First-principles data

At the LDA level, a neutral O monovacancy (site 2 of 8) in Cd4Sn5GeO16 [P-1, No. 2] (52-atom supercell, referenced to the pure elements) (remark: doubtful: it includes the strain energy of another functional's geometry) shows a ΔEf of 3.83 eV.
At the r2SCAN+D3(BJ)-ATM level, a neutral N monovacancy (site 6 of 8) in Zn3In2Ge3N8 [Pm, No. 6] (32-atom supercell, referenced to the pure elements) (remark: doubtful: it includes the strain energy of another functional's geometry) shows a ΔEf of 2.02 eV.
According to r2SCAN+rVV10, a neutral Cu monovacancy in Ti2MnRh2CuGa2 [P-4m2, No. 115] (32-atom supercell, referenced to the pure elements) has a ΔEf of 0.40 eV.
According to OFR2, a neutral Nb-on-Ta antisite in ordered Ta0.25Nb1.75N [P3m1, No. 156] (48-atom supercell, referenced to the pure elements) (remark: doubtful: it includes the strain energy of another functional's geometry) has a ΔEf of -0.07 eV.